DFT results

Calculations on the gas-phase reaction CaBr2 → CaBr + Br with ωB97M-V//PBE0-D3(BJ) (remark: not checked against measurements) yield a bond dissociation enthalpy (BDE) at 298 K of 425.7 kJ/mol, a reaction free energy at 298 K and 1 bar of 390 kJ/mol, a reaction free energy at 500 K and 1 bar of 363 kJ/mol and a reaction free energy at 700 K and 1 bar of 336 kJ/mol.
Calculations on the gas-phase reaction NbCl5(CO) → NbCl5 + CO with r2SCAN-D4//PBE0-D3(BJ) (remark: not checked against measurements) yield a bond dissociation enthalpy (BDE) at 298 K of 36.7 kJ/mol.
With r2SCAN-D4//PBE0-D3(BJ), we obtain for the gas-phase reaction Sb(NCO)3 → Sb(NCO)2 + NCO (remark: not checked against measurements) a bond dissociation enthalpy (BDE) at 298 K of 319.9 kJ/mol.
With ωB97M(2)//PBE0-D3(BJ), we obtain for the gas-phase reaction In(dmae) → In + dmae (dmae: 2-dimethylaminoethoxo) (remark: not checked against measurements; spin-orbit coupling is treated only roughly) a bond dissociation enthalpy (BDE) at 298 K of 379.0 kJ/mol.
With CCSD(T)//PBE0-D3(BJ), we obtain for the gas-phase reaction TaCl4(OEt) → TaCl4 + OEt (remark: not checked against measurements) a bond dissociation enthalpy (BDE) at 298 K of 405.2 kJ/mol.
With ωB97M-V//PBE0-D3(BJ), we obtain for the gas-phase reaction V(NtBu)I3 → V(NtBu)I2 + I (remark: unsure, as CCSD(T) disagrees) a bond dissociation enthalpy (BDE) at 298 K of 169.9 kJ/mol, a reaction free energy at 298 K and 1 bar of 122 kJ/mol, a reaction free energy at 500 K and 1 bar of 88 kJ/mol and a reaction free energy at 700 K and 1 bar of 55 kJ/mol.
With ωB97M(2)//PBE0-D3(BJ), we obtain for the gas-phase reaction In(OMe)3 → In(OMe)2 + OMe (remark: not checked against measurements) a bond dissociation enthalpy (BDE) at 298 K of 282.4 kJ/mol.
Calculations on the gas-phase reaction Si(nPr)Cl3 → SiCl3 + nPr with ωB97M(2)//PBE0-D3(BJ) yield a bond dissociation enthalpy (BDE) at 298 K of 390.4 kJ/mol.
With ωB97M-V//PBE0-D3(BJ), we obtain for the gas-phase reaction Zn(acac)2(C2H4) → Zn(acac)2 + C2H4 (acac: acetylacetonato) (remark: not checked against measurements; a ligand is only loosely held) a bond dissociation enthalpy (BDE) at 298 K of 12.5 kJ/mol, a reaction free energy at 298 K and 1 bar of -21 kJ/mol, a reaction free energy at 500 K and 1 bar of -48 kJ/mol and a reaction free energy at 700 K and 1 bar of -75 kJ/mol.
With ωB97M-V//PBE0-D3(BJ), we obtain for the gas-phase reaction Se(OH)2 → Se(OH) + OH (remark: not checked against measurements) a bond dissociation enthalpy (BDE) at 298 K of 284.6 kJ/mol, a reaction free energy at 298 K and 1 bar of 239 kJ/mol, a reaction free energy at 500 K and 1 bar of 208 kJ/mol and a reaction free energy at 700 K and 1 bar of 178 kJ/mol.
Calculations on the gas-phase reaction Co(triaz)2 → Co(triaz) + triaz (triaz: 1,3-diisopropyltriazenido) with PBE0-D3(BJ) (remark: not checked against measurements; a ground state's spin is unsure) yield a bond dissociation enthalpy (BDE) at 298 K of 367.2 kJ/mol and an entropy change of the reaction at 298 K and 1 bar of 183 J/(mol K).
With ωB97M-V//PBE0-D3(BJ), we obtain for the gas-phase reaction CrO2Me2 → CrO2Me + Me a bond dissociation enthalpy (BDE) at 298 K of 219.7 kJ/mol, a reaction free energy at 298 K and 1 bar of 169 kJ/mol, a reaction free energy at 500 K and 1 bar of 136 kJ/mol and a reaction free energy at 700 K and 1 bar of 103 kJ/mol.
With CCSD(T)//PBE0-D3(BJ), we obtain for the gas-phase reaction NiCl2(AsH3) → NiCl2 + AsH3 (remark: the program warned about an electronic state) a bond dissociation enthalpy (BDE) at 298 K of 74.7 kJ/mol.
Calculations on the gas-phase reaction GaMe2(CH2SiMe3) → GaMe2 + CH2SiMe3 with CCSD(T)//PBE0-D3(BJ) (remark: not checked against measurements) yield a bond dissociation enthalpy (BDE) at 298 K of 327.9 kJ/mol.
With ωB97M-V//PBE0-D3(BJ), we obtain for the gas-phase reaction Si(CF3)Cl3 → Si(CF3)Cl2 + Cl a bond dissociation enthalpy (BDE) at 298 K of 468.2 kJ/mol, a reaction free energy at 298 K and 1 bar of 423 kJ/mol, a reaction free energy at 500 K and 1 bar of 392 kJ/mol and a reaction free energy at 700 K and 1 bar of 361 kJ/mol.
Calculations on the gas-phase reaction SeCl(OtBu) → SeCl + OtBu with PBE0-D3(BJ) (remark: not checked against measurements) yield a bond dissociation enthalpy (BDE) at 298 K of 225.3 kJ/mol and an entropy change of the reaction at 298 K and 1 bar of 165 J/(mol K).
Calculations on the gas-phase reaction Sr(iPrCp)2 → Sr(iPrCp) + iPrCp with CCSD(T)//PBE0-D3(BJ) (remark: not checked against measurements) yield a bond dissociation enthalpy (BDE) at 298 K of 380.3 kJ/mol.
With r2SCAN-D4//PBE0-D3(BJ), we obtain for the gas-phase reaction Ti(C5Me5)(OMe)3 → Ti(C5Me5)(OMe)2 + OMe (remark: not checked against measurements) a bond dissociation enthalpy (BDE) at 298 K of 361.6 kJ/mol.
With CCSD(T)//PBE0-D3(BJ), we obtain for the gas-phase reaction AlH2(NH2) → AlH2 + NH2 (remark: not checked against measurements) a bond dissociation enthalpy (BDE) at 298 K of 456.7 kJ/mol.
With ωB97M-V//PBE0-D3(BJ) in PySCF, we obtain for the gas-phase reaction SeHBr → SeH + Br a bond dissociation enthalpy (BDE) at 298 K of 199.6 kJ/mol.
Calculations on the gas-phase reaction Al(NMe2) → Al + NMe2 with PBE0-D3(BJ) (remark: not checked against measurements) yield a bond dissociation enthalpy (BDE) at 298 K of 353.7 kJ/mol and an entropy change of the reaction at 298 K and 1 bar of 140 J/(mol K).
Calculations on the gas-phase reaction HfH → Hf + H with ωB97M-V//PBE0-D3(BJ) (remark: not checked against measurements; spin-orbit coupling is treated only roughly) yield a bond dissociation enthalpy (BDE) at 298 K of 243.5 kJ/mol, a reaction free energy at 298 K and 1 bar of 219 kJ/mol, a reaction free energy at 500 K and 1 bar of 201 kJ/mol and a reaction free energy at 700 K and 1 bar of 183 kJ/mol.
With ωB97M-V//PBE0-D3(BJ), we obtain for the gas-phase reaction Ga(triaz)3 → Ga(triaz)2 + triaz (triaz: 1,3-diisopropyltriazenido) (remark: not checked against measurements) a bond dissociation enthalpy (BDE) at 298 K of 367.9 kJ/mol, a reaction free energy at 298 K and 1 bar of 295 kJ/mol, a reaction free energy at 500 K and 1 bar of 244 kJ/mol and a reaction free energy at 700 K and 1 bar of 193 kJ/mol.
With ωB97M-V//PBE0-D3(BJ), we obtain for the gas-phase reaction SnMe4 → SnMe3 + Me a bond dissociation enthalpy (BDE) at 298 K of 294.4 kJ/mol, a reaction free energy at 298 K and 1 bar of 245 kJ/mol, a reaction free energy at 500 K and 1 bar of 210 kJ/mol and a reaction free energy at 700 K and 1 bar of 176 kJ/mol.
With ωB97M(2)//PBE0-D3(BJ), we obtain for the gas-phase reaction Sn(allyl)Cl3 → SnCl3 + allyl (remark: not checked against measurements) a bond dissociation enthalpy (BDE) at 298 K of 227.2 kJ/mol.
With ωB97M-V//PBE0-D3(BJ), we obtain for the gas-phase reaction SiCl3(OAc) → SiCl3 + OAc (remark: not checked against measurements) a bond dissociation enthalpy (BDE) at 298 K of 495.1 kJ/mol, a reaction free energy at 298 K and 1 bar of 438 kJ/mol, a reaction free energy at 500 K and 1 bar of 398 kJ/mol and a reaction free energy at 700 K and 1 bar of 358 kJ/mol.
Calculations on the gas-phase reaction Al(tBu)3 → Al(tBu)2 + tBu with r2SCAN-D4//PBE0-D3(BJ) (remark: not checked against measurements) yield a bond dissociation enthalpy (BDE) at 298 K of 239.3 kJ/mol.
With ωB97M(2)//PBE0-D3(BJ), we obtain for the gas-phase reaction HfCl4(OH2) → HfCl4 + H2O (remark: not checked against measurements) a bond dissociation enthalpy (BDE) at 298 K of 62.6 kJ/mol.
With PBE0-D3(BJ), we obtain for the gas-phase reaction Ta(GeH3)Cl4 → TaCl4 + GeH3 (remark: not checked against measurements) a bond dissociation enthalpy (BDE) at 298 K of 172.1 kJ/mol and an entropy change of the reaction at 298 K and 1 bar of 151 J/(mol K).
Calculations on the gas-phase reaction ReCp(vtms)(CO)2 → ReCp(CO)2 + SiMe3(vinyl) (vtms: vinyltrimethylsilane) with ωB97M-V//PBE0-D3(BJ) (remark: not checked against measurements) yield a bond dissociation enthalpy (BDE) at 298 K of 224.6 kJ/mol, a reaction free energy at 298 K and 1 bar of 165 kJ/mol, a reaction free energy at 500 K and 1 bar of 123 kJ/mol and a reaction free energy at 700 K and 1 bar of 82 kJ/mol.
Calculations on the gas-phase reaction In(acnac)3 → In(acnac)2 + acnac (acnac: 4-methylamino-3-penten-2-onato) with PBE0-D3(BJ) (remark: not checked against measurements) yield a bond dissociation enthalpy (BDE) at 298 K of 344.6 kJ/mol and an entropy change of the reaction at 298 K and 1 bar of 240 J/(mol K).
With r2SCAN-D4//PBE0-D3(BJ), we obtain for the gas-phase reaction GeH2Et2 → GeH2Et + Et a bond dissociation enthalpy (BDE) at 298 K of 285.6 kJ/mol.